Calculated properties

## Ag10Al2La (Fmmm)
r2SCAN meta-GGA results
electric field gradient Vzz at La: -2.34 ×10²¹ V/m²
EFG asymmetry (La): 0.51
size of the La NMR quadrupolar coupling CQ: 11.6 MHz
frequency of the uppermost La NQR line: 2.43 MHz
electric field gradient Vzz at Al: -0.64 ×10²¹ V/m²
EFG asymmetry (Al): 0.96

## AlCRuY2 (P4/mmm)
r2SCAN meta-GGA results
electric field gradient Vzz at Y: -14.1 ×10²¹ V/m²
EFG asymmetry (Y): 0.72
electric field gradient Vzz at Ru: -22.4 ×10²¹ V/m²
EFG asymmetry (Ru): 0.00
size of the Ru NMR quadrupolar coupling CQ: 249 MHz
frequency of the uppermost Ru NQR line: 74.6 MHz

## Al2Cu3Pt4 (P-3m1)
r2SCAN meta-GGA results
electric field gradient Vzz at Al: 1.19 ×10²¹ V/m²
EFG asymmetry (Al): 0.01
size of the Al NMR quadrupolar coupling CQ: 4.21 MHz
frequency of the uppermost Al NQR line: 1.26 MHz

## CaIn3Rh4 (P4/mmm)
r2SCAN meta-GGA results
electric field gradient Vzz at Ca: 0.21 ×10²¹ V/m²
EFG asymmetry (Ca): 0.00
size of the Ca NMR quadrupolar coupling CQ: 0.210 MHz
frequency of the uppermost Ca NQR line: 0.045 MHz
electric field gradient Vzz at Rh: -0.54 ×10²¹ V/m²
EFG asymmetry (Rh): 0.40

## Bi2CuO4 (I4/mmm)
r2SCAN+U results
electric field gradient Vzz at Bi: -5.68 ×10²¹ V/m²
EFG asymmetry (Bi): 0.00
size of the Bi NMR quadrupolar coupling CQ: 57.9 MHz
frequency of the uppermost Bi NQR line: 9.65 MHz
electric field gradient Vzz at Cu: -5.02 ×10²¹ V/m²
EFG asymmetry (Cu): 0.00

## Ti3Ni12Zn (P4/mmm)
r2SCAN meta-GGA results
electric field gradient Vzz at Zn: 0.25 ×10²¹ V/m²
EFG asymmetry (Zn): 0.00
size of the Zn NMR quadrupolar coupling CQ: 0.746 MHz
frequency of the uppermost Zn NQR line: 0.224 MHz

## Cs8In2O7 (P21/c)
r2SCAN+rVV10 results
electric field gradient Vzz at In: 9.01 ×10²¹ V/m²
EFG asymmetry (In): 0.35
size of the In NMR quadrupolar coupling CQ: 168 MHz
frequency of the uppermost In NQR line: 27.8 MHz

## Ti2CAs (R3m)
r2SCAN meta-GGA results
electric field gradient Vzz at C: 0.15 ×10²¹ V/m²
EFG asymmetry (C): 0.00
electric field gradient Vzz at As: -13.2 ×10²¹ V/m²
EFG asymmetry (As): 0.00
size of the As NMR quadrupolar coupling CQ: 99.5 MHz
frequency of the uppermost As NQR line: 49.8 MHz

## Mg2Ni3Sn (P63/mmc)
r2SCAN meta-GGA results
electric field gradient Vzz at Mg: -0.78 ×10²¹ V/m²
EFG asymmetry (Mg): 0.00
size of the Mg NMR quadrupolar coupling CQ: 3.77 MHz
frequency of the uppermost Mg NQR line: 1.13 MHz
electric field gradient Vzz at Ni: -1.71 ×10²¹ V/m²
EFG asymmetry (Ni): 0.51

## Cl6HInRb2 (Cm)
r2SCAN+rVV10 results
electric field gradient Vzz at Rb: 2.16 ×10²¹ V/m²
EFG asymmetry (Rb): 0.24
size of the Rb NMR quadrupolar coupling CQ: 6.98 MHz
frequency of the uppermost Rb NQR line: 3.52 MHz
electric field gradient Vzz at In: 7.88 ×10²¹ V/m²
EFG asymmetry (In): 0.32

## MgFeV(P2O7)2 (P1)
r2SCAN+U results
electric field gradient Vzz at Mg: -2.09 ×10²¹ V/m²
EFG asymmetry (Mg): 0.35
size of the Mg NMR quadrupolar coupling CQ: 10.1 MHz
frequency of the uppermost Mg NQR line: 2.95 MHz
electric field gradient Vzz at Fe: -4.17 ×10²¹ V/m²
EFG asymmetry (Fe): 0.71

## NbSiY (I4/mmm)
r2SCAN meta-GGA results
electric field gradient Vzz at Y: -2.54 ×10²¹ V/m²
EFG asymmetry (Y): 0.00
electric field gradient Vzz at Nb: 2.94 ×10²¹ V/m²
EFG asymmetry (Nb): 0.23
size of the Nb NMR quadrupolar coupling CQ: 22.7 MHz
frequency of the uppermost Nb NQR line: 3.77 MHz